optB88-vdW//r²SCAN+rVV10 predicts that the reaction CHO2* + H2O → HCOOH + OH* at a full inhibitor layer of HCOOH (bound by HCOOH + NH2* → CHO2* + NH3; 4.3 per nm²) on amorphous Si<sub>3</sub>N<sub>4</sub> with surface densities of 4.3 NH<sub>2</sub> and 4.3 NH per nm² (surface cell area 1.16 nm²) (remark: r2SCAN+rVV10 missed its lab check on layers' densities and losses; its edge-sharing tetrahedra may be unusually reactive; one patch of a glass that a learned potential made; the slab has a lower form) has a reaction barrier from the adsorbed state of 0.78 eV, a transition-state level, with the zero of energy at the separated reactants of 0.28 eV, an adsorbed-product state energy with respect to the isolated reactants of -0.22 eV, a reaction energy from the separated reactants to the separated products of -0.07 eV and an energy of desorption of the volatile product of 0.15 eV.